First-principles data

- monoclinic ZrO2 (space group P21/c), Ga substituting for Zr, 1 in 8: PBEsol unit cell dimension a 5.129 Å, b-axis length 5.148 Å, lattice constant c 5.303 Å, ⟨dNN⟩ (dopant site, 7-fold coordination) 2.142 Å, volumetric strain based on volume per atom -0.889 %
- GaSe, two-dimensional crystal: HSE06 ionization potential (IP) 6.20 eV
- Ca4Sr3 (space group I4/mmm, tetragonal), (001) face, 15.1 Å film: r2SCAN electronic density of states near the Fermi level (within about 0.2 eV) 1.553 states/eV per atom
- AgLaSrSTe2 (space group Cmcm, orthorhombic): HSE06 cell volume per atom 29.7 Å^3/atom
- Pd2Au3Sn2 (space group C2/m), (100) surface, 4.6 Å film: HSE06 electronic density of states near the Fermi level (within about 0.2 eV) 0.414 states/eV per atom
- ZrRb2F6 (space group P-3m1, trigonal), substitutional O impurity at the F site, 1 in 18: r²SCAN+rVV10 (remark: doubtful: it includes the strain energy of another functional's geometry) energy of substitution 4.07 eV
- CuInSn2 (space group P4/mmm), (110) surface, 11.3 Å film: HSEsol calculated band gap 0.00 eV
- MoTa4SSe9 (space group Cm, monoclinic), substitutional Bi impurity at the Se site (site 9 of 9), 1 in 27: r²SCAN+D3(BJ) unit cell dimension a 5.915 Å, b-axis length 3.415 Å, lattice constant c 32.13 Å, ⟨dNN⟩ (dopant site, 3-fold coordination) 2.870 Å, volumetric strain based on volume per atom 0.813 %
- CuBaAs (space group I4_1md, tetragonal), (100) face, 4.4 Å film: HSE06 (remark: doubtful: it includes the strain energy of another functional's geometry) surface energy σ 0.65 J/m^2
- InBi2Sb3Te9 (space group P3m1, trigonal), neutral vacant Te site (site 4 of 9), 45-atom cell, from the pure elements: r²SCAN+D3(BJ) formation enthalpy 1.88 eV
- Ag2CaBa2S4 (space group C2/m, monoclinic), (010) face, 8.1 Å film: HSE12 (remark: doubtful: it includes the strain energy of another functional's geometry) surface energy σ 0.78 J/m^2
- Ti2Ge, (10-10) film, about 12 Å thick, with Ni for the outermost Ti: PBEsol E_vac − EF 5.07 eV